r²SCAN predicts that the (211) surface of Zr3Cu3O [Fd-3m] has a surface formation energy of 1.77 J m-2. r²SCAN predicts that Cr1 Sb2 Zr5 [I4/mcm] has a cell volume per atom of 21.6 Å3/atom. r²SCAN predicts that Cu2MgSnSe4 [Pmn21] has a density ρ of 5.06 g cm⁻³, a ΔE vs. competing phases of 25 meV/atom and an energy of cohesion of 3.47 eV/atom. Experiment gives Cu2MgSnSe4 (tetragonal, I-42m) a density of 5.197 g/cm³ (polycrystal, calculated from X-ray cell). r²SCAN+rVV10 predicts that Cu2ZnSnTe2Se2 [Fmm2] has a density ρ of 5.91 g cm⁻³, a ΔE vs. competing phases of 46 meV/atom and an energy of cohesion of 3.31 eV/atom.